{"formula": "Be4AlC2N", "sg": "P63mc", "xc": "HSE06 hybrid DFT", "calculated E_g^dir [eV]": 4.39}